DFT results

## CaV$_{2}$O$_{5}$ [Pmmn], Al at the vanadium position, site fraction 1/8
DSH results
remark: doubtful
calculated widest DOS gap near the Fermi level E$_{F}$: 3.716 eV

## Ba$_{2}$Sr$_{2}$O$_{3}$ [Cmm2]
GGA-PBEsol results
transverse acoustic velocity v$_{T}$ in polycrystalline form: 1.703 km/s
Debye temperature from elastic constants: 187.5 K